3C-SiC (F-43m) with B on 6.25% of the C sites (3.0×10²¹ cm⁻³), periodic array of neutral dopants, at the undoped r2SCAN lattice, no spin-orbit coupling
functional: DFT (r2SCAN)
remark: not checked against measurements
band-unfolding weight on the Fermi surface: 57 %
B-projected weight of the band at E$_F$: 18 %
contribution of the replaced host atom to the band at the Fermi surface before doping: 4.5 %